Computed values

Co<sub>2</sub>Cu<sub>2</sub>Ti (I4/mmm) was studied in r2SCAN+rVV10, where its ΔH<sub>f</sub> equals 0.0 eV atom⁻¹.
Within MS2, F<sub>6</sub>LiRbZn (P312) (remark: doubtful: it includes the strain energy of another functional's geometry) is found to have a ΔH<sub>f</sub> of -1.9 eV atom⁻¹.
Within PET-OMAD-S (machine-learned potential), Hg<sub>2</sub>Se<sub>3</sub>Te<sub>3</sub>Zn<sub>4</sub> (P3m1) is found to have a ΔH<sub>f</sub> of -0.4 eV atom⁻¹.
ordered CdS<sub>0.25</sub>Se<sub>0.5</sub>Te<sub>0.25</sub> (R3m) was studied in SOGGA11, where its ΔH<sub>f</sub> equals -0.5 eV atom⁻¹.
Within HSE06, ordered In<sub>0.25</sub>Al<sub>0.75</sub>As<sub>0.25</sub>Sb<sub>0.75</sub> (R3m) is found to have a ΔH<sub>f</sub> of -0.3 eV atom⁻¹.
Au<sub>2</sub>IK<sub>3</sub> (P4/mmm) was studied in PBEsol, where its ΔH<sub>f</sub> equals -0.6 eV atom⁻¹.
Hf<sub>6</sub>InSc<sub>2</sub> (Immm) was studied in PBEsol, where its ΔH<sub>f</sub> equals -0.1 eV atom⁻¹.
Within PBEsol, Sr2MgZnN (P4/mmm) is found to have a ΔH<sub>f</sub> of -0.4 eV atom⁻¹.
Within HSE06, Pt<sub>2</sub>Y<sub>3</sub>Zn (P4/mmm) is found to have a ΔH<sub>f</sub> of -1.0 eV atom⁻¹.
Within PBEsol, B<sub>4</sub>Ta<sub>3</sub> (Immm) is found to have a ΔH<sub>f</sub> of -0.8 eV atom⁻¹.
CaMn<sub>2</sub>P<sub>2</sub> (P2<sub>1</sub>/m) was studied in MS0 (remark: doubtful: it includes the strain energy of another functional's geometry), where its ΔH<sub>f</sub> equals -0.6 eV atom⁻¹.
Within HSE06, Br<sub>2</sub>Cl<sub>4</sub>HfNa<sub>2</sub> (I4/m) (remark: doubtful: it includes the strain energy of another functional's geometry) is found to have a ΔH<sub>f</sub> of -1.9 eV atom⁻¹.
ordered Ta<sub>0.75</sub>Nb<sub>0.25</sub>S<sub>2</sub> (R-3m) was studied in rVV10, where its ΔH<sub>f</sub> equals -1.1 eV atom⁻¹.
Ca<sub>6</sub>K<sub>2</sub>La<sub>3</sub>Sr (I4mm) was studied in r2SCAN, where its ΔH<sub>f</sub> equals 0.1 eV atom⁻¹.
Within PET-OMat-S (machine-learned potential), KLi3AgNBr2 (R3m) is found to have a ΔH<sub>f</sub> of -0.8 eV atom⁻¹.
Within PBEsol, Zn3CuMgO5 (No. 44) is found to have a ΔH<sub>f</sub> of -1.5 eV atom⁻¹.
Within PBEsol, Ag<sub>2</sub>Cu<sub>3</sub>Ta (P4mm) is found to have a ΔH<sub>f</sub> of 0.1 eV atom⁻¹.
Within rev-vdW-DF2, CN<sub>4</sub>Zr<sub>5</sub> (P-6m2) (remark: doubtful: it includes the strain energy of another functional's geometry) is found to have a ΔH<sub>f</sub> of -1.3 eV atom⁻¹.
Within HSE06, ordered Mg<sub>0.5</sub>Cd<sub>0.5</sub>SnO<sub>3</sub> (Pm) is found to have a ΔH<sub>f</sub> of -1.8 eV atom⁻¹.
AgLaPt<sub>2</sub>Si<sub>2</sub> (P-3m1) was studied in AM05 (remark: doubtful: it includes the strain energy of another functional's geometry), where its ΔH<sub>f</sub> equals -0.8 eV atom⁻¹.
Al<sub>2</sub>FeSi (P6<sub>3</sub>/mmc) was studied in WC, where its ΔH<sub>f</sub> equals -0.4 eV atom⁻¹.
Within PBEsol, CN<sub>3</sub>NbTa<sub>3</sub> (P3m1) is found to have a ΔH<sub>f</sub> of -1.1 eV atom⁻¹.
AsBeNa (P6<sub>3</sub>/mmc) was studied in SCAN, where its ΔH<sub>f</sub> equals -0.5 eV atom⁻¹.
Within r2SCAN, NaORb (F-43m) is found to have a ΔH<sub>f</sub> of -1.1 eV atom⁻¹.